compound, system, theory, remark, "F 1s binding energy (referenced to the vacuum level of the adsorbate-free surface, calibrated to one measured line) [eV]"
a-HfO2 (6.7 F/nm²), "F atom (bonded to Xe, and to Hf of the surface) of intact adsorbed XeF2, 0.84 nm⁻² coverage", HSE06 ΔSCF on r2SCAN+rVV10 geometries, "its lab check passed, but had no case like this; one small patch, and a learned potential made the glass; the surface is metastable, as it has a lower form; at best metastable, as a reacted form is lower; less sure, as electrons probably drifted into a level that the hole pulls down", 691.65